DFT results

LaCaBaSbO₆ [P1̄, triclinic] by r2SCAN meta-GGA → elastic tensor component C44 44.2 GPa, elastic tensor component C55 39.2 GPa, elastic tensor component C66 73.1 GPa, elastic tensor component C14 10.7 GPa, elastic tensor component C15 -9.3 GPa, elastic tensor component C16 15.5 GPa